Compound  Space group  Functional  Result
AgSbSO2F6  P2_1/c  HSE06  computed minimum direct band gap 4.29 eV; computed E_g (with SOC) 4.16 eV; computed minimum vertical band gap in the presence of SOC 4.16 eV
Sr2MgGa  Fm-3m  r2SCAN  σ_abs/V for a small spherical nanoparticle in water at λ = 400–700 nm 28 μm²/μm³; σ_abs/V for a small spherical nanoparticle in water at λ = 700–1350 nm 7.0 μm²/μm³
CsKHgBr4  P2_1/m  r2SCAN+rVV10  hole effective mass along the b axis 0.42 m_0; hole effective mass at 8° from the c axis 22 m_0; hole eff. mass (8° from bc-plane normal) 46 m_0
FeRhPd2Pt2  Pmc2_1  r2SCAN  mean Bader atomic volume of iron 9.8 Å3; mean Bader atomic volume of rhodium 14.4 Å3; mean Bader atomic volume of palladium 14.5 Å3; mean Bader atomic volume of platinum 16.8 Å3
BaBiBS4  C2/m  r2SCAN  main component V_zz of the EFG tensor at Ba 1.96 ×10²¹ V/m²; electric field gradient asymmetry η at the barium nucleus 0.22; Ba quadrupolar coupling constant C_Q (absolute value) 11.2 MHz; frequency of the uppermost Ba NQR line 5.64 MHz; main component V_zz of the EFG tensor at Bi -52.3 ×10²¹ V/m²; electric field gradient asymmetry η at the bismuth nucleus 0.53
La2PtCu2  C2/m  r2SCAN  interband ε_2 at 0.5 eV 89; interband ε_2 at 0.75 eV 54; interband ε_2 at 1 eV 35; interband ε_2 at 1.25 eV 29; interband ε_2 at 1.5 eV 23; interband ε_2 at 2 eV 11
La4PtAsTe2  P2/m  r2SCAN+rVV10  interband ε_2 at 0.5 eV 31; interband ε_2 at 0.75 eV 13; interband ε_2 at 1 eV 8.2; interband ε_2 at 1.25 eV 5.6; interband ε_2 at 1.5 eV 4.7; interband ε_2 at 2 eV 4.1
HfPdCu2  Pmmn  r2SCAN  σ_abs/V for a small spherical nanoparticle in water at λ = 400–700 nm 12 μm²/μm³; σ_abs/V for a small spherical nanoparticle in water at λ = 700–1350 nm 7.2 μm²/μm³